Computed values

formula, symmetry, system, method, result
AuRhSr2Ba6, Fm-3m, 197Au Mössbauer spectrum, DFT (r2SCAN), Au quadrupole splitting 0.00 mm/s
GaAg2Pd3, Cmmm, -, DFT (r2SCAN), "unscreened plasma frequency 5.45 eV; Fermi velocity vF (rms) 8.35 ×10⁵ m/s; ρλ 14.7 ×10⁻¹⁶ Ω m²; min. plasma freq. 4.55 eV; ωp,max 6.31 eV; ρλ along the most favorable axis 11.7 ×10⁻¹⁶ Ω m²"